Computed values

a free-standing (110) film of 8 cation layers cut from monoclinic (P21/c) Hf0.5Zr0.5O2, Hf and Zr in alternate planes, with 3 HF taken up on each face per 38 Å² cell
functional: r2SCAN+rVV10
remark: not checked against measurements; sensitive to the arrangement of H
mean length of the bonds from μ_3-OH to cations on the lower-vacuum-level face: 2.27 Å
mean net charge per OH from Bader analysis (bound to 3 cations, lower-vacuum-level face): -0.68 e
average bond length of H2O bonded to 1 cation on the surface with the lower vacuum level: 2.20 Å
avg. Bader charge of 1-fold cation-coordinated H2O on the slab face with lower E_vac: 0.06 e

substrate-free (0001) slab of 4 cation planes cut from hexagonal La2O3 (space group P-3m1), indices based on a 3.9 × 3.9 × 6.1 Å unit cell, 2×2 supercell, coverage of 1 H2O per 53 Å² on each side
functional: r2SCAN+rVV10
remark: not checked against measurements; it may have no barrier to the lower form; only metastable
⟨M–OH⟩ bond length for surface OH shared by 3 metal centers: 2.62 Å
average Bader charge on surface OH groups coordinated to 3 metal atoms: -0.78 e